Relaxed structures from a DFT study of these cases:
- the reaction Sn* + F* + HNMe2(g) → Sn(NMe2)* + HF(g) at a top Sn atom (originally bonded to 5 O and 1 F) on fluorinated rutile SnO2(110), with 9.3 F per nm²
- the reaction Sn(NMe2)* + 3 F* → Sn vacancy + SnF3(NMe2)(g) at a top Sn atom (originally bonded to 5 O and 1 F) on fluorinated rutile SnO2(110), with 9.3 F per nm²
- the reaction Sn* + 4 F* → Sn vacancy + SnF4(g) at a top Sn atom (originally bonded to 5 O and 1 F) on fluorinated rutile SnO2(110), with 9.3 F per nm²
- the reaction Sn* + 4 F* + HNMe2(g) → Sn vacancy + SnF3(NMe2)(g) + HF(g) at a top Sn atom (originally bonded to 5 O and 1 F) on fluorinated rutile SnO2(110), with 9.3 F per nm²
- the reaction Sn* + F* + Ga(NMe2)3(g) → Sn(NMe2)* + GaF(NMe2)2(g) at a top Sn atom (originally bonded to 5 O and 1 F) on fluorinated rutile SnO2(110), with 9.3 F per nm²
- the reaction Sn* + 4 F* + Ga(NMe2)3(g) → Sn vacancy + SnF3(NMe2)(g) + GaF(NMe2)2(g) at a top Sn atom (originally bonded to 5 O and 1 F) on fluorinated rutile SnO2(110), with 9.3 F per nm²
- a top Sn atom (originally bonded to 5 O and 1 F) carrying 1 NMe2 (the surface has 1 F fewer) on fluorinated rutile SnO2(110), with 9.3 F per nm²

They can include metastable forms and reference structures, such as a clean host or a free molecule. Learned potentials proposed many of the starting structures, and made any amorphous part.

A slab (C2F23H6NO84Sn48), relaxed in r2SCAN+rVV10 with the first 78 atoms held:
164
Lattice="11.7086 0 0 4.0184 10.9974 0 0 0 35" pbc="T T F"
F 2.622 1.834 6.001
F 5.241 3.667 6.001
F 7.865 5.499 6.001
F 10.487 7.33 6.001
F 13.108 9.16 6
F 4.019 10.996 6
F 7.162 0.92 6.77
F 9.783 2.751 6.77
F 12.404 4.586 6.769
F 3.317 6.419 6.77
F 5.939 8.251 6.77
F 8.559 10.085 6.769
Sn 11.705 0.003 7.896
Sn 2.618 1.837 7.897
Sn 5.239 3.67 7.898
Sn 7.86 5.502 7.898
Sn 10.481 7.336 7.897
Sn 13.102 9.168 7.897
O 9.626 0.187 8.003
O 4.697 1.655 8.011
O 12.247 2.02 8.004
O 7.318 3.487 8.01
O 3.159 3.853 8.006
O 9.939 5.321 8.011
O 5.781 5.686 8.006
O 12.56 7.154 8.012
O 8.402 7.519 8.005
O 3.473 8.987 8.01
O 11.023 9.352 8.005
O 6.094 10.82 8.011
Sn 5.851 0.004 8.1
Sn 8.472 1.837 8.101
Sn 11.093 3.67 8.098
Sn 13.714 5.503 8.1
Sn 4.627 7.336 8.1
Sn 7.248 9.169 8.099
O 7.161 0.921 9.353
O 9.782 2.755 9.352
O 12.402 4.587 9.352
O 3.316 6.42 9.352
O 5.937 8.254 9.352
O 8.558 10.087 9.352
O 11.704 0.006 9.982
O 2.617 1.838 9.983
O 5.239 3.671 9.983
O 7.86 5.503 9.983
O 10.481 7.336 9.983
O 13.102 9.17 9.983
Sn 1.308 0.92 11.277
Sn 3.929 2.753 11.277
Sn 6.55 4.586 11.278
Sn 9.171 6.419 11.278
Sn 11.792 8.252 11.277
Sn 14.413 10.085 11.277
O 9.217 0.772 11.363
Sn 7.162 0.921 11.416
O 5.106 1.071 11.364
O 11.839 2.604 11.364
Sn 9.783 2.753 11.415
O 7.727 2.903 11.363
O 2.751 4.437 11.364
Sn 12.404 4.586 11.414
O 10.348 4.736 11.364
O 5.373 6.27 11.362
Sn 3.317 6.42 11.415
O 12.969 6.569 11.362
O 7.994 8.103 11.363
Sn 5.938 8.252 11.415
O 3.882 8.402 11.363
O 10.614 9.936 11.362
Sn 8.559 10.085 11.415
O 6.503 10.235 11.362
O 11.706 0.004 12.594
O 2.618 1.837 12.595
O 5.239 3.671 12.595
O 7.86 5.504 12.595
O 10.482 7.336 12.595
O 13.102 9.169 12.594
O 7.162 0.921 13.468
O 9.776 2.75 13.464
O 12.405 4.588 13.459
O 3.317 6.42 13.461
O 5.937 8.252 13.459
O 8.565 10.089 13.464
Sn 11.706 0.005 14.626
Sn 2.617 1.837 14.627
Sn 5.238 3.67 14.626
Sn 7.861 5.503 14.627
Sn 10.48 7.337 14.627
Sn 13.103 9.169 14.625
O 9.65 0.154 14.703
O 4.673 1.688 14.704
O 12.27 1.987 14.697
O 7.294 3.521 14.707
O 3.182 3.819 14.701
O 9.916 5.354 14.697
O 5.806 5.652 14.704
O 12.536 7.187 14.703
O 8.425 7.485 14.698
O 3.451 9.021 14.701
O 11.048 9.319 14.707
O 6.072 10.852 14.697
Sn 5.857 0.01 14.787
Sn 8.466 1.832 14.788
Sn 11.092 3.67 14.765
Sn 13.714 5.503 14.773
Sn 4.628 7.336 14.774
Sn 7.25 9.17 14.766
O 7.16 0.922 16.114
O 9.78 2.758 16.079
O 12.398 4.586 16.076
O 3.316 6.419 16.077
O 5.943 8.253 16.077
O 8.561 10.083 16.079
O 11.708 0.01 16.7
O 2.615 1.831 16.7
O 5.239 3.666 16.698
O 7.869 5.502 16.703
O 10.472 7.338 16.703
O 13.103 9.173 16.698
Sn 3.921 2.756 17.937
Sn 6.546 4.592 17.929
Sn 11.796 8.246 17.928
Sn 14.42 10.083 17.936
Sn 1.307 0.921 17.952
Sn 9.171 6.42 17.957
O 9.245 0.735 18.073
O 5.078 1.108 18.086
O 11.864 2.572 18.065
Sn 9.793 2.752 18.143
O 7.702 2.937 18.101
O 2.772 4.405 18.059
O 10.322 4.768 18.078
O 5.396 6.238 18.059
O 12.946 6.601 18.059
O 8.02 8.072 18.078
O 3.86 8.434 18.059
O 10.641 9.902 18.103
Sn 8.549 10.088 18.144
O 6.478 10.268 18.066
Sn 7.163 0.921 18.229
Sn 12.405 4.588 18.155
Sn 3.317 6.42 18.154
Sn 5.937 8.252 18.155
F 11.704 0.001 19.288
F 2.616 1.841 19.289
F 5.23 3.679 19.28
F 7.853 5.495 19.291
F 10.49 7.343 19.292
F 13.112 9.163 19.281
F 9.784 2.716 20.057
F 12.4 4.585 20.059
F 3.316 6.419 20.058
F 5.94 8.254 20.06
F 8.555 10.12 20.058
N 7.184 0.922 20.316
H 7.354 3.008 20.532
H 11.013 9.835 20.531
C 7.131 2.121 21.111
C 11.196 10.725 21.118
H 6.14 2.229 21.576
H 12.16 10.622 21.638
H 7.869 2.056 21.92
H 10.412 10.788 21.882

A slab (C2F23H6NO84Sn48, net moment 1.7 μB), relaxed in r2SCAN+rVV10 with the first 78 atoms held:
164
Lattice="11.7086 0 0 4.0184 10.9974 0 0 0 35" pbc="T T F"
F 2.622 1.834 6.001
F 5.241 3.667 6.001
F 7.865 5.499 6.001
F 10.487 7.33 6.001
F 13.108 9.16 6
F 4.019 10.996 6
F 7.162 0.92 6.77
F 9.783 2.751 6.77
F 12.404 4.586 6.769
F 3.317 6.419 6.77
F 5.939 8.251 6.77
F 8.559 10.085 6.769
Sn 11.705 0.003 7.896
Sn 2.618 1.837 7.897
Sn 5.239 3.67 7.898
Sn 7.86 5.502 7.898
Sn 10.481 7.336 7.897
Sn 13.102 9.168 7.897
O 9.626 0.187 8.003
O 4.697 1.655 8.011
O 12.247 2.02 8.004
O 7.318 3.487 8.01
O 3.159 3.853 8.006
O 9.939 5.321 8.011
O 5.781 5.686 8.006
O 12.56 7.154 8.012
O 8.402 7.519 8.005
O 3.473 8.987 8.01
O 11.023 9.352 8.005
O 6.094 10.82 8.011
Sn 5.851 0.004 8.1
Sn 8.472 1.837 8.101
Sn 11.093 3.67 8.098
Sn 13.714 5.503 8.1
Sn 4.627 7.336 8.1
Sn 7.248 9.169 8.099
O 7.161 0.921 9.353
O 9.782 2.755 9.352
O 12.402 4.587 9.352
O 3.316 6.42 9.352
O 5.937 8.254 9.352
O 8.558 10.087 9.352
O 11.704 0.006 9.982
O 2.617 1.838 9.983
O 5.239 3.671 9.983
O 7.86 5.503 9.983
O 10.481 7.336 9.983
O 13.102 9.17 9.983
Sn 1.308 0.92 11.277
Sn 3.929 2.753 11.277
Sn 6.55 4.586 11.278
Sn 9.171 6.419 11.278
Sn 11.792 8.252 11.277
Sn 14.413 10.085 11.277
O 9.217 0.772 11.363
Sn 7.162 0.921 11.416
O 5.106 1.071 11.364
O 11.839 2.604 11.364
Sn 9.783 2.753 11.415
O 7.727 2.903 11.363
O 2.751 4.437 11.364
Sn 12.404 4.586 11.414
O 10.348 4.736 11.364
O 5.373 6.27 11.362
Sn 3.317 6.42 11.415
O 12.969 6.569 11.362
O 7.994 8.103 11.363
Sn 5.938 8.252 11.415
O 3.882 8.402 11.363
O 10.614 9.936 11.362
Sn 8.559 10.085 11.415
O 6.503 10.235 11.362
O 11.706 0.004 12.594
O 2.618 1.837 12.595
O 5.239 3.671 12.595
O 7.86 5.504 12.595
O 10.482 7.336 12.595
O 13.102 9.169 12.594
O 7.162 0.921 13.464
O 9.784 2.756 13.466
O 12.405 4.588 13.466
O 3.317 6.42 13.466
O 5.937 8.251 13.466
O 8.557 10.083 13.466
Sn 11.706 0.005 14.628
Sn 2.617 1.836 14.628
Sn 5.238 3.67 14.624
Sn 7.861 5.504 14.628
Sn 10.48 7.335 14.627
Sn 13.104 9.169 14.623
O 9.649 0.155 14.711
O 4.674 1.687 14.712
O 12.27 1.987 14.713
O 7.295 3.52 14.715
O 3.183 3.817 14.718
O 9.916 5.353 14.712
O 5.806 5.651 14.72
O 12.535 7.188 14.72
O 8.426 7.486 14.712
O 3.45 9.022 14.717
O 11.046 9.319 14.715
O 6.071 10.852 14.713
Sn 5.85 0.004 14.766
Sn 8.473 1.838 14.766
Sn 11.095 3.671 14.777
Sn 13.714 5.503 14.779
Sn 4.628 7.336 14.779
Sn 7.247 9.168 14.777
O 7.162 0.921 16.088
O 9.776 2.749 16.095
O 12.399 4.585 16.094
O 3.317 6.419 16.089
O 5.943 8.254 16.094
O 8.566 10.09 16.095
O 11.702 0.019 16.714
O 2.622 1.823 16.714
O 5.245 3.654 16.707
O 7.874 5.498 16.714
O 10.468 7.341 16.714
O 13.096 9.185 16.706
Sn 3.919 2.761 17.944
Sn 6.542 4.597 17.931
Sn 11.799 8.242 17.93
Sn 14.423 10.079 17.944
Sn 1.307 0.921 17.966
Sn 9.171 6.42 17.97
O 9.225 0.727 18.137
Sn 7.162 0.921 18.144
O 5.098 1.115 18.136
O 11.857 2.569 18.104
O 7.69 2.926 18.135
O 2.772 4.406 18.079
O 10.319 4.764 18.111
O 5.395 6.24 18.077
O 12.947 6.6 18.076
O 8.023 8.075 18.111
O 3.861 8.433 18.079
O 10.652 9.914 18.134
O 6.484 10.27 18.104
Sn 9.791 2.754 18.16
Sn 12.406 4.588 18.17
Sn 3.316 6.42 18.164
Sn 5.936 8.251 18.17
Sn 8.551 10.086 18.16
F 11.696 0.001 19.307
F 2.627 1.841 19.307
F 5.229 3.683 19.298
F 7.849 5.485 19.308
F 10.493 7.354 19.307
F 13.112 9.156 19.298
F 9.707 2.681 20.082
F 12.393 4.584 20.078
F 3.316 6.42 20.072
F 5.947 8.257 20.079
F 8.635 10.159 20.082
N 7.161 0.92 20.366
H 7.308 2.996 20.586
H 11.032 9.841 20.586
C 7.019 2.117 21.148
C 11.32 10.72 21.148
H 5.963 2.2 21.443
H 12.376 10.637 21.444
H 7.622 2.042 22.056
H 10.717 10.795 22.055

A slab (C2F23H6NO84Sn48), relaxed in r2SCAN+rVV10 with the first 78 atoms held:
164
Lattice="11.7086 0 0 4.0184 10.9974 0 0 0 35" pbc="T T F"
F 2.622 1.834 6.001
F 5.241 3.667 6.001
F 7.865 5.499 6.001
F 10.487 7.33 6.001
F 13.108 9.16 6
F 4.019 10.996 6
F 7.162 0.92 6.77
F 9.783 2.751 6.77
F 12.404 4.586 6.769
F 3.317 6.419 6.77
F 5.939 8.251 6.77
F 8.559 10.085 6.769
Sn 11.705 0.003 7.896
Sn 2.618 1.837 7.897
Sn 5.239 3.67 7.898
Sn 7.86 5.502 7.898
Sn 10.481 7.336 7.897
Sn 13.102 9.168 7.897
O 9.626 0.187 8.003
O 4.697 1.655 8.011
O 12.247 2.02 8.004
O 7.318 3.487 8.01
O 3.159 3.853 8.006
O 9.939 5.321 8.011
O 5.781 5.686 8.006
O 12.56 7.154 8.012
O 8.402 7.519 8.005
O 3.473 8.987 8.01
O 11.023 9.352 8.005
O 6.094 10.82 8.011
Sn 5.851 0.004 8.1
Sn 8.472 1.837 8.101
Sn 11.093 3.67 8.098
Sn 13.714 5.503 8.1
Sn 4.627 7.336 8.1
Sn 7.248 9.169 8.099
O 7.161 0.921 9.353
O 9.782 2.755 9.352
O 12.402 4.587 9.352
O 3.316 6.42 9.352
O 5.937 8.254 9.352
O 8.558 10.087 9.352
O 11.704 0.006 9.982
O 2.617 1.838 9.983
O 5.239 3.671 9.983
O 7.86 5.503 9.983
O 10.481 7.336 9.983
O 13.102 9.17 9.983
Sn 1.308 0.92 11.277
Sn 3.929 2.753 11.277
Sn 6.55 4.586 11.278
Sn 9.171 6.419 11.278
Sn 11.792 8.252 11.277
Sn 14.413 10.085 11.277
O 9.217 0.772 11.363
Sn 7.162 0.921 11.416
O 5.106 1.071 11.364
O 11.839 2.604 11.364
Sn 9.783 2.753 11.415
O 7.727 2.903 11.363
O 2.751 4.437 11.364
Sn 12.404 4.586 11.414
O 10.348 4.736 11.364
O 5.373 6.27 11.362
Sn 3.317 6.42 11.415
O 12.969 6.569 11.362
O 7.994 8.103 11.363
Sn 5.938 8.252 11.415
O 3.882 8.402 11.363
O 10.614 9.936 11.362
Sn 8.559 10.085 11.415
O 6.503 10.235 11.362
O 11.706 0.004 12.594
O 2.618 1.837 12.595
O 5.239 3.671 12.595
O 7.86 5.504 12.595
O 10.482 7.336 12.595
O 13.102 9.169 12.594
O 7.161 0.922 13.468
O 9.776 2.749 13.463
O 12.405 4.588 13.458
O 3.316 6.42 13.46
O 5.937 8.253 13.459
O 8.564 10.091 13.464
Sn 11.705 0.006 14.626
Sn 2.618 1.836 14.626
Sn 5.239 3.672 14.625
Sn 7.861 5.504 14.627
Sn 10.48 7.336 14.627
Sn 13.102 9.169 14.625
O 9.649 0.153 14.706
O 4.674 1.689 14.708
O 12.271 1.987 14.696
O 7.294 3.522 14.705
O 3.183 3.818 14.702
O 9.916 5.353 14.697
O 5.805 5.654 14.701
O 12.536 7.187 14.701
O 8.425 7.487 14.696
O 3.45 9.022 14.703
O 11.047 9.318 14.703
O 6.071 10.853 14.698
Sn 5.858 0.009 14.787
Sn 8.465 1.833 14.789
Sn 11.092 3.669 14.765
Sn 13.714 5.503 14.773
Sn 4.628 7.338 14.774
Sn 7.25 9.171 14.767
O 7.162 0.919 16.115
O 9.787 2.75 16.079
O 12.401 4.582 16.076
O 3.316 6.42 16.076
O 5.94 8.258 16.077
O 8.558 10.088 16.08
O 11.706 0.015 16.702
O 2.615 1.829 16.702
O 5.241 3.671 16.697
O 7.865 5.507 16.7
O 10.473 7.337 16.7
O 13.097 9.173 16.697
Sn 3.923 2.761 17.927
Sn 6.549 4.596 17.936
Sn 11.791 8.245 17.936
Sn 14.416 10.081 17.927
Sn 1.307 0.922 17.957
Sn 9.17 6.42 17.953
O 9.24 0.737 18.101
O 5.082 1.108 18.103
O 11.859 2.57 18.078
Sn 9.784 2.765 18.144
O 7.702 2.943 18.067
O 2.773 4.407 18.06
O 10.325 4.771 18.066
O 5.394 6.24 18.06
O 12.946 6.601 18.056
O 8.015 8.069 18.068
O 3.86 8.436 18.056
O 10.64 9.898 18.093
Sn 8.558 10.077 18.146
O 6.482 10.272 18.078
Sn 7.161 0.925 18.23
Sn 12.405 4.588 18.155
Sn 3.316 6.422 18.153
Sn 5.936 8.253 18.155
F 11.694 0 19.291
F 2.626 1.845 19.291
F 5.236 3.683 19.28
F 7.856 5.503 19.289
F 10.484 7.333 19.29
F 13.111 9.154 19.279
F 9.747 2.764 20.058
F 12.401 4.586 20.059
F 3.31 6.428 20.057
F 5.936 8.258 20.06
F 8.589 10.071 20.059
N 7.177 0.963 20.316
H 9.185 0.378 20.534
H 5.165 1.545 20.529
C 8.267 0.455 21.106
C 6.047 1.343 21.123
H 12.036 10.469 21.53
H 6.302 2.241 21.705
H 5.795 0.546 21.832
H 8.453 1.137 21.945

A slab (C2F23H6NO84Sn48, net moment 1.7 μB), relaxed in r2SCAN+rVV10 with the first 78 atoms held:
164
Lattice="11.7086 0 0 4.0184 10.9974 0 0 0 35" pbc="T T F"
F 2.622 1.834 6.001
F 5.241 3.667 6.001
F 7.865 5.499 6.001
F 10.487 7.33 6.001
F 13.108 9.16 6
F 4.019 10.996 6
F 7.162 0.92 6.77
F 9.783 2.751 6.77
F 12.404 4.586 6.769
F 3.317 6.419 6.77
F 5.939 8.251 6.77
F 8.559 10.085 6.769
Sn 11.705 0.003 7.896
Sn 2.618 1.837 7.897
Sn 5.239 3.67 7.898
Sn 7.86 5.502 7.898
Sn 10.481 7.336 7.897
Sn 13.102 9.168 7.897
O 9.626 0.187 8.003
O 4.697 1.655 8.011
O 12.247 2.02 8.004
O 7.318 3.487 8.01
O 3.159 3.853 8.006
O 9.939 5.321 8.011
O 5.781 5.686 8.006
O 12.56 7.154 8.012
O 8.402 7.519 8.005
O 3.473 8.987 8.01
O 11.023 9.352 8.005
O 6.094 10.82 8.011
Sn 5.851 0.004 8.1
Sn 8.472 1.837 8.101
Sn 11.093 3.67 8.098
Sn 13.714 5.503 8.1
Sn 4.627 7.336 8.1
Sn 7.248 9.169 8.099
O 7.161 0.921 9.353
O 9.782 2.755 9.352
O 12.402 4.587 9.352
O 3.316 6.42 9.352
O 5.937 8.254 9.352
O 8.558 10.087 9.352
O 11.704 0.006 9.982
O 2.617 1.838 9.983
O 5.239 3.671 9.983
O 7.86 5.503 9.983
O 10.481 7.336 9.983
O 13.102 9.17 9.983
Sn 1.308 0.92 11.277
Sn 3.929 2.753 11.277
Sn 6.55 4.586 11.278
Sn 9.171 6.419 11.278
Sn 11.792 8.252 11.277
Sn 14.413 10.085 11.277
O 9.217 0.772 11.363
Sn 7.162 0.921 11.416
O 5.106 1.071 11.364
O 11.839 2.604 11.364
Sn 9.783 2.753 11.415
O 7.727 2.903 11.363
O 2.751 4.437 11.364
Sn 12.404 4.586 11.414
O 10.348 4.736 11.364
O 5.373 6.27 11.362
Sn 3.317 6.42 11.415
O 12.969 6.569 11.362
O 7.994 8.103 11.363
Sn 5.938 8.252 11.415
O 3.882 8.402 11.363
O 10.614 9.936 11.362
Sn 8.559 10.085 11.415
O 6.503 10.235 11.362
O 11.706 0.004 12.594
O 2.618 1.837 12.595
O 5.239 3.671 12.595
O 7.86 5.504 12.595
O 10.482 7.336 12.595
O 13.102 9.169 12.594
O 7.162 0.921 13.464
O 9.785 2.754 13.466
O 12.405 4.587 13.466
O 3.317 6.42 13.466
O 5.936 8.252 13.466
O 8.556 10.084 13.466
Sn 11.707 0.005 14.627
Sn 2.617 1.836 14.627
Sn 5.24 3.671 14.624
Sn 7.861 5.503 14.629
Sn 10.48 7.335 14.628
Sn 13.102 9.168 14.623
O 9.649 0.154 14.715
O 4.674 1.687 14.716
O 12.27 1.987 14.712
O 7.296 3.52 14.712
O 3.184 3.817 14.721
O 9.916 5.353 14.713
O 5.807 5.652 14.718
O 12.535 7.187 14.718
O 8.425 7.486 14.713
O 3.449 9.022 14.72
O 11.046 9.319 14.712
O 6.072 10.852 14.713
Sn 5.85 0.004 14.766
Sn 8.474 1.838 14.766
Sn 11.095 3.671 14.776
Sn 13.714 5.503 14.779
Sn 4.627 7.336 14.779
Sn 7.247 9.168 14.777
O 7.161 0.921 16.088
O 9.776 2.749 16.095
O 12.401 4.582 16.094
O 3.316 6.42 16.089
O 5.941 8.257 16.094
O 8.565 10.091 16.095
O 11.705 0.019 16.713
O 2.619 1.823 16.714
O 5.252 3.659 16.707
O 7.872 5.494 16.715
O 10.469 7.344 16.714
O 13.09 9.18 16.707
Sn 3.922 2.764 17.931
Sn 6.546 4.597 17.945
Sn 11.795 8.241 17.944
Sn 14.421 10.075 17.93
Sn 1.307 0.921 17.97
Sn 9.171 6.419 17.966
O 9.226 0.729 18.134
Sn 7.162 0.921 18.143
O 5.098 1.112 18.135
O 11.855 2.567 18.11
O 7.688 2.925 18.136
O 2.773 4.406 18.077
O 10.322 4.766 18.104
O 5.395 6.24 18.079
O 12.947 6.599 18.079
O 8.02 8.073 18.103
O 3.86 8.433 18.077
O 10.653 9.913 18.135
O 6.486 10.272 18.11
Sn 9.786 2.762 18.158
Sn 12.406 4.588 18.17
Sn 3.317 6.419 18.164
Sn 5.935 8.251 18.17
Sn 8.556 10.076 18.158
F 11.685 0.001 19.307
F 2.639 1.841 19.307
F 5.231 3.684 19.299
F 7.855 5.494 19.308
F 10.488 7.343 19.307
F 13.11 9.158 19.299
F 9.69 2.708 20.081
F 12.398 4.577 20.078
F 3.316 6.42 20.072
F 5.944 8.26 20.078
F 8.649 10.129 20.081
N 7.16 0.916 20.365
H 9.168 0.37 20.591
H 5.154 1.477 20.578
C 8.239 0.376 21.147
C 6.075 1.442 21.146
H 11.99 10.344 21.424
H 6.351 2.458 21.464
H 5.932 0.832 22.041
H 8.359 0.955 22.065
